First-principles data

Compound & Symmetry & Method & Density of states N(E) averaged over approximately E_F ± 0.2 eV [states/eV per atom] \\
\hline
Re2AlB2 & Cmmm & PBE & 0.305 \\